First-principles data

Substitutional Ru in cubic Ag [Fm-3m] was studied in RPBE on r2SCAN geometries (remark: not checked against measurements), where its solution energy (against bulk Ru) equals 2.00 eV.
an extra Ge atom in amorphous Si2N2O (charge 0, mean over cells' lowest sites) was studied in HSE06 on r2SCAN geometries (remark: not checked against measurements; a learned potential made the glass; the guest binds to a flaw of the glass in some cells), where its solution energy (against a free Ge atom) equals -2.10 eV.
an excess La atom in non-crystalline Si<sub>4</sub>O<sub>5</sub>N<sub>2</sub> (net charge 0, mean of per-cell minimum-energy sites) was studied in DFT (r2SCAN) (remark: not checked against measurements; a learned potential made the glass), where its solution energy (against bulk La) equals -1.66 eV and its solution energy (against a free La atom) equals -5.59 eV.
Os on Zr's site in ZrC [Fm-3m] was studied in PBEsol on r2SCAN geometries (remark: not checked against measurements), where its solution energy (against bulk Os and bulk Zr) equals 4.20 eV.
Within DFT (r2SCAN), an Al interstitial in orthorhombic TiSi [Pnma] (remark: not checked against measurements; it pushes an atom of Si off its site) is found to have a solution energy (against bulk Al) of 4.30 eV.
Within PBEsol on rescaled r2SCAN geometries, iodine trapped by the silicon vacancy in orthorhombic NiSi [Pnma] (I with 6 Ni and 3 Si neighbors, including Si vacancy formation, chemical potentials from gaseous I2 for I and the pure element for Si) (remark: not checked against measurements) is found to have a solution energy (without zero-point energy) of 3.77 eV and a solution energy (with zero-point energy from r2SCAN) of 3.79 eV.
A Cl interstitial in tetragonal AlTi [P4/mmm] (ground-state configuration, 1 Al and 4 Ti around Cl, matrix Al forced out of lattice positions, Cl supplied by HCl with loss of H<sub>2</sub>) was studied in r2SCAN+rVV10 on rescaled r2SCAN geometries (remark: not checked against measurements; run without spin, though r2SCAN would give the crystal moments), where its solution energy (without zero-point energy) equals 2.88 eV and its solution energy (with zero-point energy from r2SCAN) equals 2.90 eV.
Within DFT (r2SCAN), N-site In in tetragonal Nb<sub>4</sub>N<sub>3</sub> [I4/mmm] (lowest-energy inequivalent site, rich limits bounded by the elemental phases or spontaneous vacancy formation, competing compounds not considered) (remark: not checked against measurements) is found to have a solution energy (Nb-rich, In from bulk In) of 7.47 eV and a solution energy (N-rich, In from bulk In) of 9.64 eV.